First-principles data

HSE06 run on zincblende SiGe, Pt_Si, an ordered alloy, charge +1, spin 1/2, about C3v symmetry, nucleus: Pt with 4 Ge at 2.42 to 2.43 Å, part of the defect and with the most spin (remark: transition-metal guests' couplings missed their lab check; sensitive to the k-mesh; the orbital term is left out, and may be large) finished: b(¹⁹⁵Pt) (A_∥ = a_iso + 2b) = 260 MHz
r²SCAN on HSE06 geometries run on diamond cubic elemental silicon, Pt_Si–Se_Si, charge +1, spin 1/2, about C1 symmetry, nucleus: Pt with 3 Si at 2.32 to 2.34 Å and 1 Se at 2.52 Å, part of the defect and with the most spin (remark: transition-metal guests' couplings missed their lab check; sensitive to the k-mesh; rough, as it's sensitive to the k-mesh; the orbital term is left out, and may be large; in a test radical the isotropic part was over 25% off the all-electron value) finished: b(¹⁹⁵Pt) (A_∥ = a_iso + 2b) = 276 MHz
PBEsol on HSE06 geometries run on wurtzite gallium mononitride in P6_3mc, no. 186, Pt_Ga, charge +2, spin 1/2, about Cs symmetry, nucleus: Pt with 4 N at 1.96 to 1.98 Å, part of the defect and with the most spin (remark: transition-metal guests' couplings missed their lab check; the orbital term is left out, and may be large) finished: b(¹⁹⁵Pt) (A_∥ = a_iso + 2b) = 241 MHz
r²SCAN on HSE06 geometries run on 4H-carborundum, Pt_Si, 4H polytype, charge +1, spin 1/2, on the hexagonal site of Si, about Cs symmetry, nucleus: Pt with 4 C at 2.01 to 2.07 Å, part of the defect and with the most spin (remark: transition-metal guests' couplings missed their lab check; the orbital term is left out, and may be large; in a test radical the isotropic part was over 25% off the all-electron value) finished: b(¹⁹⁵Pt) (A_∥ = a_iso + 2b) = 323 MHz